Computed values

According to HSE, a thin (100)-oriented layer of LaSnO (lanthanum tin oxide) (~10 Å thick, indexed on the ordered crystal's axes, outermost La replaced by Lu) has a DOS near EF (about ±0.2 eV) of 0.189 states/eV per atom.
According to MACE-MPA-0 (machine-learned potential), orthorhombic TaTe2Se2 (Pma2, no. 28) has an arithmetic mean of the Voigt and Reuss shear moduli of 24.42 GPa, a Young's modulus E in the Hill approximation of 59.55 GPa, a largest normal-mode wavenumber at the simulation cell's Brillouin-zone center of 190.3 1/cm, an E_mix (ref. TaTe4 and TaSe4, both P4/mcc) of 13.06 meV per atom, a Poisson's ratio (Hill) of 0.219 and a polycrystalline longitudinal sound velocity of 3.018 km s⁻¹.
According to GGA-PBEsol, the (100) surface of ScRu2Ga2 (P4/mbm) (14.1 Å film) has a DOS near EF (about ±0.2 eV) of 0.527 states/eV per atom.
According to mBEEF, the (11-20) surface of Ca2NiCu (R3m) (6.1 Å film) has an E_vac − EF of 3.3 eV.
According to HSE, the (110) surface of TiMnAl2 (P4/mmm) (3.9 Å film) has a DOS near EF (about ±0.2 eV) of 0.277 states/eV per atom, a spin polarisation near the Fermi level of -30.56 % and a highest spin magnetic moment among all atomic sites of 4.201 μ_B.
At the DFT-LDA level, the monoclinic Cu2InSeS2 (010) surface (Cc, no. 9) (film thickness 5.8 Å) shows a DOS near EF (about ±0.2 eV) of 0.927 states/eV per atom.
According to HSE, hexagonal intermetallic Mg4Zn3 (P63/m, no. 176) has a DOS near EF (about ±0.4 eV) of 0.264 states/eV per atom.
According to GGA-PBEsol, Co_{Ta} in Ta2GaC MAX phase (P63/mmc, no. 194) (1 out of 16) has a DOS near EF (about ±0.4 eV) of 0.396 states/eV per atom.
According to MACE-MPA-0 (machine-learned potential), Si_{Sb} (6-fold site) in a sheet of Bi2Sb2S3Se3 (1 out of 12) has an energy of substitution of -0.8 eV.
According to r²SCAN, the tetragonal intermetallic ScPd2Cu (100) surface (I4/mmm, no. 139) (film thickness 6.0 Å) has an average nearest-neighbour interatomic distance of 2.681 Å, a distance between the top and bottom atomic planes of the slab of 4.023 Å and a shortest interatomic distance of 2.657 Å.
According to HSE, the rhombohedral intermetallic Li4BaBi2 (10-11) surface (R-3m, no. 166) (film thickness 12.4 Å) has a calculated band-gap energy of 1.2 eV.
According to optPBE-vdW, neutral Pt_{Ni} (site 4 of 8) in orthorhombic intermetallic FePtPd2Ni12 (Pmm2, no. 25) (pure-element reservoirs, 32-atom supercell) (remark: doubtful: it includes the strain energy of another functional's geometry) has a defect formation energy of 0.2 eV.
According to r²SCAN, Pd substituting for Ta in Ba2LaTaO6 (R-3) (1 in 4) has a lattice parameter a of 6.125 Å, a cell length c of 14.81 Å, a mean distance between the dopant and its 6 nearest neighbours of 1.986 Å and an atomic volume change ΔΩ/Ω0 of -0.962 %.
According to GGA-PBEsol, YMnVSi2 (I-4m2) (remark: doubtful) has a C13 of 97.42 GPa, a C33 of 260.8 GPa, a C44 of 48.52 GPa, a highest spin magnetic moment among all atomic sites of 1.531 μ_B and a Poisson's ratio (Hill) of 0.359.
At the GGA-PBEsol level, the (010) facet of monoclinic SrO2 (strontium peroxide) (C2/c, no. 15) (film thickness 7.6 Å) shows a CBM depth below vacuum of 1.4 eV.
At the DFT-LDA level, the (010) facet of monoclinic BaAs3 (barium arsenide) (P21/c, no. 14) (film thickness 11.7 Å) shows an E_vac − EF of 3.9 eV.
According to r2SCAN+rVV10, rhombohedral intermetallic Nb7Ir6 (R-3m, no. 166) has an enthalpy of formation of -0.5 eV atom⁻¹.
At the r2SCAN+rVV10 level, Sb_{Si} in monoclinic CaAlSiO4F (C2/c, no. 15) (1 out of 4) shows a net spin magnetization integrated over the cell of 1 μ_B and a highest spin magnetic moment among all atomic sites of 0.218 μ_B.
At the HSE06+D3 level, monoclinic ZrSnS3Se (Cm, no. 8) shows a calculated min. direct gap of 1.521 eV.
According to r²SCAN, the monoclinic Bi3SeS3 (010) surface (P21/m, no. 11) (film thickness 9.6 Å) has an E_vac − EF of 3.9 eV.
According to rMS-RPBEl, a thin (11-20)-oriented layer of ordered Mg0.5Hg0.5I (~8 Å thick, indexed on the ordered crystal's axes, outermost I replaced by Br) has a calculated band-gap energy of 2.4 eV.
According to HSE, neutral O_{i} in orthorhombic Mg2GeO4 (magnesium orthogermanate) (Pbam, no. 55) (28-atom supercell) has a maximum atomic displacement in the host lattice of 0.250 Å.
At the r2SCAN+rVV10 level, neutral Li_{i} in orthorhombic K2LiSb (potassium lithium antimonide) (Cmcm, no. 63) (32-atom supercell) (remark: doubtful: the moment doesn't fit the electron count, so bands are partly filled on this k-mesh) shows a net spin magnetization integrated over the cell of 0.750 μ_B and a highest spin magnetic moment among all atomic sites of 0.072 μ_B.
At the r2SCAN+D3(BJ)-ATM level, the rhombohedral intermetallic Y4Ir2Pd (10-11) surface (R-3m, no. 166) (film thickness 12.3 Å) shows a DOS near EF (about ±0.2 eV) of 0.680 states/eV per atom.